Computed values

## elementary step CHNH* + * → HCN* + H* on Ru(10-11)
rev-vdW-DF2 results
remark: not checked against measurements
surface reaction energy ΔE, each adsorbate in its own cell: -0.01 eV

## InGaZnO4 in the amorphous state, O atom (bonded to 1 In and 2 Ga at 1.89 to 2.08 Å), no defects, quench #2
LAK on r2SCAN geometries results
remark: such values missed their lab check; a learned potential made the glass
C_Q(¹⁷O): 4.85 MHz

## methyl-functionalized amorphous SiO2 (model of SiOCH) with 2.8 Si-CH3/nm² and 1.4 OH/nm², reaction PhSH → SPh* + H* (by S-H scission, opening one of the surface's Si-O bonds; PhSH = benzenethiol), 1.45 nm² supercell
HSE06-D3(BJ)//r2SCAN+rVV10 results
remark: not checked against measurements; one patch of a glass that a learned potential made; the slab may have a lower form
ΔE, separated reactants → adsorbed products: -1.41 eV

## adsorbed Si2H6 on a fluorinated monoclinic HfO2 (-111) surface carrying 18.3 F atoms per nm², adsorbed without dissociation, 0.76/nm²
rev-vdW-DF2//r2SCAN+rVV10 results
remark: not checked against measurements; the surface is metastable, as it has a lower form
Ead (negative values indicate attraction to the surface): -0.33 eV

## the gas-phase reaction ScCl2(OiPr) → ScCl2 + OiPr
PBE0-D3(BJ) results
remark: not checked against measurements
bond dissociation enthalpy at 298 K: 477.7 kJ mol⁻¹
entropy of reaction at 298 K and 1 bar: 159 J/(mol K)